## AgHgZn (I4mm)
r²SCAN+rVV10 results
mass per unit volume: 11.86 g/cm^3
energy above the convex hull of competing phases: 88 meV atom⁻¹
cohesive energy (E_coh): 1.81 eV atom⁻¹
D(EF): 0.22 per eV per atom

## Sr6NdAl7O18 (R-3)
DFT-r2SCAN results
mass per unit volume: 4.46 g/cm^3